DFT results

Ga6Al2AsSb7 in Cm by MACE-MPA-0 (machine-learned potential) → formation energy -0.19 eV/atom
AgCN4H4 in P-1, neutral H interstitial, 40-atom cell by DD-RSH-CAM → calculated widest gap near the Fermi level 4.451 eV, calculated gap between filled and empty levels 4.451 eV, net spin moment of the cell 1 μB
monoclinic Nb6C5, substitutional Ta impurity at the Nb site (Ta_Nb) (site 1 of 2), 1 in 18 by PET-MAD-S 1.6 (machine-learned potential) → substitution energy -0.09 eV
VTeSe4 in C2/m, Sb substituting for Te, 1 in 6 by r2SCAN meta-GGA → density of states within about 0.4 eV of the Fermi level 0.305 states/eV per atom, spin polarisation near the Fermi level 40.46 %, net spin moment of the cell 7.292 μB, largest spin moment on one atom 1.613 μB